Ni2Cu2Al (space group I4/mmm, #139), -1% equibiaxial strain in (001); DFT-r2SCAN; lowest optical phonon at the zone centre (negative if imaginary) 162.4 cm⁻¹
SiPdGe (space group P-62m); MACE-MPA-0 (machine-learned potential); lowest optical phonon at the zone centre (negative if imaginary) -113.0 cm⁻¹
MgHfN2 (space group R-3m, #166); DFT-PBEsol; lowest optical phonon at the zone centre (negative if imaginary) 163.5 cm⁻¹; mean lattice thermal conductivity at 300 K 20.30 W/(m K); lattice thermal conductivity across the c axis at 300 K 23.45 W/(m K); lattice thermal conductivity along the c axis at 300 K 14.01 W/(m K); mean lattice thermal conductivity at 300 K with a single isotope of each element 20.69 W/(m K)
Hg4SeTe3 (space group I-42m), on the lattice of Cd4SeTe3; DFT-r2SCAN; lowest optical phonon at the zone centre (negative if imaginary) 12.15 cm⁻¹
MnAl (space group P4/mmm, #123), P = 10 GPa; DFT-PBEsol; lowest optical phonon at the zone centre (negative if imaginary) 370.3 cm⁻¹
Cs2MgH4 (space group I4/mmm, #139); DFT-PBEsol; lowest optical phonon at the zone centre (negative if imaginary) 62.88 cm⁻¹
Ta2S5 (space group Cmmm, #65); DFT-HSE06; lowest optical phonon at the zone centre (negative if imaginary) -206.5 cm⁻¹
MgCd4S5 (space group R3m, #160), -1.2% equibiaxial strain in (11-20); DFT-PBEsol; lowest optical phonon at the zone centre (negative if imaginary) 28.61 cm⁻¹